Simulation summary

crystal, space group, system, functional, remark, "log10 of O's tracer diffusion coefficient (or its upper limit) at 1200 K with 2% of its sites empty, in dynamics under a universal potential [cm²/s]", "log10 of O's ionic conductivity (or its upper limit) at 1200 K with 2% of its sites empty, in dynamics under a universal potential [S/cm]"
Ni₂O₇Y₂, Fd-3m, "element: O, temperature: 1200, vacancies: 2", "PET-MAD, by classical dynamics", an upper limit, -7.66, -1.95